Sc3Ir4In (Im-3m, no. 229) by r2SCAN => density 12.81 g/cm³, energy above competing phases 3 meV/atom, cohesive energy 6.30 eV/atom, states at Fermi level 0.11 per eV per atom
Li3LaS2I2 (R-3m, no. 166) by r²SCAN+rVV10 => density 4.04 g/cm³, cohesive energy 3.99 eV/atom